DFT results

formula, space group, case, method, remark, result
hexagonal zirconium tribromide, P6₃/mcm, "Ti dopant on a Zr site (Ti_Zr), doped with 25% titanium", PBE+D3(BJ), -, density of states within about 0.4 eV of the Fermi level 0.324 states/eV per atom; spin polarisation near the Fermi level 42.91 %
L12 CuPt₃, -, -, PBE, -, "density of states within about 0.4 eV of the Fermi level 0.874 states/eV per atom; Drude plasma energy (mean over directions) 6.280 eV; resistivity times mean free path, ρλ (mean over directions) 7.114 10⁻¹⁶ Ω m²; energy of mixing from Pt and Cu in the Fm-3m structure -115.6 meV/atom"
orthorhombic Ta₅NbC₆, Pmmm, "Mo dopant on a Ta site (Mo_Ta) (site 3 of 3), doped with 10% molybdenum", PW91, -, density of states within about 0.4 eV of the Fermi level 0.339 states/eV per atom
Mg2CdAg3, P-3m1, -, PBE, -, "density of states within about 0.4 eV of the Fermi level 0.277 states/eV per atom; highest zone-centre vibration of the computed cell 217.4 cm⁻¹; Drude plasma energy (mean over directions) 7.739 eV; Drude plasma energy (in the basal plane) 7.806 eV; Drude plasma energy (along c) 7.603 eV; resistivity times mean free path, ρλ (mean over directions) 10.37 10⁻¹⁶ Ω m²"
hexagonal gallium selenide, P6₃/mmc, -, AM05, -, density of states within about 0.4 eV of the Fermi level 0.292 states/eV per atom
orthorhombic Pb₃C₂Ge, C222₁, -, PBEsol, -, density of states within about 0.4 eV of the Fermi level 0.158 states/eV per atom
hexagonal ThAl₃, P6₃/mmc, -, LDA, -, density of states within about 0.4 eV of the Fermi level 0.495 states/eV per atom
orthorhombic Ta₃Nb₄W, Pmmm, -, optB88-vdW, -, density of states within about 0.4 eV of the Fermi level 1.276 states/eV per atom; energy of mixing from Ta3W5 and Ta3Nb5 in the Pmmm structure 10.85 meV/atom
orthorhombic ordered Hf₀.₅Ti₀.₅GeSi, F222, "neutral C in an interstitial position (Cᵢ), 36 atoms per supercell", rev-vdW-DF2, -, density of states within about 0.4 eV of the Fermi level 0.353 states/eV per atom
β-Bi₂Pd, -, "neutral antisite Bi on the Pd sublattice (Bi_Pd), 27 atoms per supercell", r²SCAN+D3(BJ), -, density of states within about 0.4 eV of the Fermi level 0.407 states/eV per atom
cubic palladium diselenide, Pa3̄, -, LDA, -, density of states within about 0.4 eV of the Fermi level 0.577 states/eV per atom
NbW2MoSe8, Pmm2, "neutral Mo-on-W antisite (site 1 of 2), 24-atom cell", GFN1-xTB (tight binding), -, density of states within about 0.4 eV of the Fermi level 0.304 states/eV per atom
orthorhombic TaWO₄, Cmmm, -, PBEsol, doubtful: the cell's symmetry or starting geometry may have kept it from a lower structure, density of states within about 0.4 eV of the Fermi level 0.416 states/eV per atom
tetragonal RhCuAl₄, I422, "neutral Cu vacancy (V_Cu), 24 atoms per supercell", PBE, -, density of states within about 0.4 eV of the Fermi level 0.442 states/eV per atom
alpha-tungsten, -, "neutral lattice vacancy (V_W), 32 atoms per supercell", PBEsol, -, density of states within about 0.4 eV of the Fermi level 0.472 states/eV per atom
monoclinic ordered W₀.₇₅Mo₀.₂₅Ge₀.₇₅Si₁.₂₅, Cm, -, PBE, -, density of states within about 0.4 eV of the Fermi level 0.182 states/eV per atom
trigonal TaNb₄CN₄, P3m1, "neutral N vacancy (V_N) (site 2 of 4), 40 atoms per supercell", PBE, "doubtful: the average over energy may be far from the value at the Fermi level itself, and can even change the other way", density of states within about 0.4 eV of the Fermi level 0.325 states/eV per atom
tetragonal CoNiSi₄, P4/mmm, -, LDA, -, density of states within about 0.4 eV of the Fermi level 0.193 states/eV per atom
trigonal Si₃CGe₂, P3m1, "neutral C self-interstitial (Cᵢ), 24 atoms per supercell", SCAN, -, density of states within about 0.4 eV of the Fermi level 0.193 states/eV per atom
tetragonal RhCoAl₂, P4/mmm, "neutral antisite Rh on the Co sublattice (Rh_Co), 32 atoms per supercell", PBEsol, -, density of states within about 0.4 eV of the Fermi level 0.368 states/eV per atom; spin polarisation near the Fermi level 8.17 %; net spin moment of the cell 1.16 μB; largest spin moment on one atom 0.247 μB
fluorite-type scandium dihydride, Fm3̄m, -, PBEsol, -, density of states within about 0.4 eV of the Fermi level 0.241 states/eV per atom
ZrSnSe₄, -, isolated sheet, PBE, -, density of states within about 0.4 eV of the Fermi level 0.196 states/eV per atom
Li7Sn2, Cmmm, -, LAK, -, density of states within about 0.4 eV of the Fermi level 0.148 states/eV per atom
orthorhombic AgGa₄, Ccce, -, PBEsol, -, density of states within about 0.4 eV of the Fermi level 0.345 states/eV per atom
anti-CdI2-type silver subfluoride, -, "neutral Ag vacancy (V_Ag), 27 atoms per supercell", PBE, -, density of states within about 0.4 eV of the Fermi level 0.118 states/eV per atom
cubic gold, Fm3̄m, "neutral C in an interstitial position (Cᵢ), 27 atoms per supercell", PBEsol, "doubtful: the k-mesh, or the interpolation on it, may be too coarse", density of states within about 0.4 eV of the Fermi level 0.327 states/eV per atom
cubic Laves phase ZrMo₂, -, "Ti dopant on a Zr site (Ti_Zr), substitution level 1/8", r2SCAN, -, density of states within about 0.4 eV of the Fermi level 0.573 states/eV per atom
cubic ordered Zr₀.₂₅Ti₀.₇₅N, Pm3̄m, "Mo dopant on a Zr site (Mo_Zr), substitution level 1/4", LAK, -, density of states within about 0.4 eV of the Fermi level 0.428 states/eV per atom
TaNb2C3, P2/m, -, PBE, -, density of states within about 0.4 eV of the Fermi level 0.347 states/eV per atom
rock-salt hafnium nitride, Fm3̄m, -, WC, -, density of states within about 0.4 eV of the Fermi level 0.290 states/eV per atom
trigonal NbSSe, P3m1, "In dopant on a Nb site (In_Nb) (site 1 of 4), doped with 8.33% indium", PBEsol, doubtful, density of states within about 0.4 eV of the Fermi level 0.667 states/eV per atom
stage-1 LiC₆, -, "neutral Li vacancy (V_Li), biaxial ε∥ = -3% on (0001), 42 atoms/cell", PW91, -, density of states within about 0.4 eV of the Fermi level 0.161 states/eV per atom